Simulation summary

AsCoTe in P213, No. 198, carriers: holes, per-atom: 0.05
functional: DFT (r2SCAN)
r2SCAN T_c for p-type doping of 0.05 holes per atom: 5.3 K
superconducting critical temperature T_c at a hole doping of 0.05 per atom (anisotropic theory, r2SCAN): 5.0 K
r2SCAN electron-phonon coupling constant λ at a doping of 0.05 holes per atom: 0.65
logarithmic average phonon frequency ω_log at 0.05 holes per atom in r2SCAN: 17.2 meV

AlGaP2 in Cm, No. 8, carriers: holes, per-atom: 0.05
functional: DFT (r2SCAN)
r2SCAN T_c for p-type doping of 0.05 holes per atom: 7.5 K
superconducting critical temperature T_c at a hole doping of 0.05 per atom (anisotropic theory, r2SCAN): 7.9 K
r2SCAN electron-phonon coupling constant λ at a doping of 0.05 holes per atom: 0.72
logarithmic average phonon frequency ω_log at 0.05 holes per atom in r2SCAN: 19.0 meV

Al2BiP in I-42d, No. 122, carriers: holes, per-atom: 0.05
functional: DFT (r2SCAN)
r2SCAN T_c for p-type doping of 0.05 holes per atom: 3.4 K
superconducting critical temperature T_c at a hole doping of 0.05 per atom (anisotropic theory, r2SCAN): 3.4 K
r2SCAN electron-phonon coupling constant λ at a doping of 0.05 holes per atom: 0.61
logarithmic average phonon frequency ω_log at 0.05 holes per atom in r2SCAN: 14.9 meV

HgSe2Tl2 in Cmc21, No. 36, carriers: holes, per-atom: 0.05
functional: DFT (r2SCAN)
r2SCAN T_c for p-type doping of 0.05 holes per atom: 3.4 K
superconducting critical temperature T_c at a hole doping of 0.05 per atom (anisotropic theory, r2SCAN): 3.6 K
r2SCAN electron-phonon coupling constant λ at a doping of 0.05 holes per atom: 1.05
logarithmic average phonon frequency ω_log at 0.05 holes per atom in r2SCAN: 3.7 meV

AlSb in F-43m, carriers: holes, per-atom: 0.05
functional: DFT (r2SCAN)
r2SCAN T_c for p-type doping of 0.05 holes per atom: 0.0 K
superconducting critical temperature T_c at a hole doping of 0.05 per atom (anisotropic theory, r2SCAN): 0.0 K
r2SCAN electron-phonon coupling constant λ at a doping of 0.05 holes per atom: 0.25
logarithmic average phonon frequency ω_log at 0.05 holes per atom in r2SCAN: 16.3 meV

GaS in R-3m, No. 166, carriers: holes, per-atom: 0.05
functional: DFT (r2SCAN)
r2SCAN T_c for p-type doping of 0.05 holes per atom: 0.2 K
superconducting critical temperature T_c at a hole doping of 0.05 per atom (anisotropic theory, r2SCAN): 0.2 K
r2SCAN electron-phonon coupling constant λ at a doping of 0.05 holes per atom: 0.35
logarithmic average phonon frequency ω_log at 0.05 holes per atom in r2SCAN: 12.9 meV

GeAs in R3m, carriers: holes, per-atom: 0.05
functional: DFT (r2SCAN)
r2SCAN T_c for p-type doping of 0.05 holes per atom: 0.0 K
superconducting critical temperature T_c at a hole doping of 0.05 per atom (anisotropic theory, r2SCAN): 0.0 K
r2SCAN electron-phonon coupling constant λ at a doping of 0.05 holes per atom: 0.21
logarithmic average phonon frequency ω_log at 0.05 holes per atom in r2SCAN: 8.1 meV

Ag3NaSc3Se8Y in R-3m, No. 166, carriers: holes, per-atom: 0.05
functional: DFT (r2SCAN)
r2SCAN T_c for p-type doping of 0.05 holes per atom: 1.7 K
superconducting critical temperature T_c at a hole doping of 0.05 per atom (anisotropic theory, r2SCAN): 1.7 K
r2SCAN electron-phonon coupling constant λ at a doping of 0.05 holes per atom: 0.62
logarithmic average phonon frequency ω_log at 0.05 holes per atom in r2SCAN: 6.8 meV

hexagonal GeSb2Te4 in R-3m, carriers: holes, per-atom: 0.05
functional: DFT (r2SCAN)
r2SCAN T_c for p-type doping of 0.05 holes per atom: 0.6 K
superconducting critical temperature T_c at a hole doping of 0.05 per atom (anisotropic theory, r2SCAN): 0.7 K
r2SCAN electron-phonon coupling constant λ at a doping of 0.05 holes per atom: 0.46
logarithmic average phonon frequency ω_log at 0.05 holes per atom in r2SCAN: 7.5 meV

PbAs2Te4 in P21/m, carriers: holes, per-atom: 0.05
functional: DFT (r2SCAN)
r2SCAN T_c for p-type doping of 0.05 holes per atom: 1.6 K
superconducting critical temperature T_c at a hole doping of 0.05 per atom (anisotropic theory, r2SCAN): 1.7 K
r2SCAN electron-phonon coupling constant λ at a doping of 0.05 holes per atom: 0.59
logarithmic average phonon frequency ω_log at 0.05 holes per atom in r2SCAN: 7.1 meV

CuLiS in F-43m, No. 216, carriers: holes, per-atom: 0.05
functional: DFT (r2SCAN)
r2SCAN T_c for p-type doping of 0.05 holes per atom: 0.0 K
superconducting critical temperature T_c at a hole doping of 0.05 per atom (anisotropic theory, r2SCAN): 0.0 K
r2SCAN electron-phonon coupling constant λ at a doping of 0.05 holes per atom: 0.13
logarithmic average phonon frequency ω_log at 0.05 holes per atom in r2SCAN: 21.0 meV

As2MoTe2 in P3m1, No. 156, carriers: holes, per-atom: 0.05
functional: DFT (r2SCAN)
r2SCAN T_c for p-type doping of 0.05 holes per atom: 0.0 K
superconducting critical temperature T_c at a hole doping of 0.05 per atom (anisotropic theory, r2SCAN): 0.0 K
r2SCAN electron-phonon coupling constant λ at a doping of 0.05 holes per atom: 0.12
logarithmic average phonon frequency ω_log at 0.05 holes per atom in r2SCAN: 9.9 meV

AgBa4GeHgSb in R3m, No. 160, carriers: holes, per-atom: 0.05
functional: DFT (r2SCAN)
r2SCAN T_c for p-type doping of 0.05 holes per atom: 0.0 K
superconducting critical temperature T_c at a hole doping of 0.05 per atom (anisotropic theory, r2SCAN): 0.0 K
r2SCAN electron-phonon coupling constant λ at a doping of 0.05 holes per atom: 0.29
logarithmic average phonon frequency ω_log at 0.05 holes per atom in r2SCAN: 7.6 meV

pyrite-type CdSe2, carriers: holes, per-atom: 0.05
functional: DFT (r2SCAN)
r2SCAN T_c for p-type doping of 0.05 holes per atom: 0.0 K
superconducting critical temperature T_c at a hole doping of 0.05 per atom (anisotropic theory, r2SCAN): 0.0 K
r2SCAN electron-phonon coupling constant λ at a doping of 0.05 holes per atom: 0.15
logarithmic average phonon frequency ω_log at 0.05 holes per atom in r2SCAN: 12.3 meV

Al3SiCN3 in P3m1, carriers: holes, per-atom: 0.05
functional: DFT (r2SCAN)
r2SCAN T_c for p-type doping of 0.05 holes per atom: 0.5 K
superconducting critical temperature T_c at a hole doping of 0.05 per atom (anisotropic theory, r2SCAN): 1.3 K
r2SCAN electron-phonon coupling constant λ at a doping of 0.05 holes per atom: 0.33
logarithmic average phonon frequency ω_log at 0.05 holes per atom in r2SCAN: 46.3 meV